cubic In2O3, chromium on the indium site, charge +2, spin 1/2, on the In site with 6 O at a mean 2.19 Å, about C2 symmetry, nucleus: In with 6 O at 2.09 to 2.37 Å, 3.86 Å from the atom with the most spin, mean of 2 alike by PBEsol on HSE06 geometries -> CQ(¹¹⁵In) -180 MHz, site spin magnetisation (Voronoi-cell integration) 0.001 electrons
monoclinic ZnGaInO4 in P2/m, #10, vanadium on the gallium site, Ga and Zn ordered in rows, charge 0, spin 1, about Cs symmetry, nucleus: In with 6 O at 2.16 to 2.23 Å, 3.64 Å from the atom with the most spin by DD-PBE0 on HSE06 geometries -> CQ(¹¹⁵In) 190 MHz, site spin magnetisation (Voronoi-cell integration) 0.002 electrons